Computed values

With PBEsol on HSE06 geometries, we obtain for the point defect Pt_Ge in rutile GeO₂ (P4₂/mnm) (charge +1, spin 1/2, about D2h symmetry, nucleus: Ge with 6 O at 1.85 to 1.92 Å, 2.94 Å from the atom with the most spin, mean of 2 alike) (remark: the sign means little, as η is near 1) an e²qQ/h of ⁷³Ge of 19.2 MHz.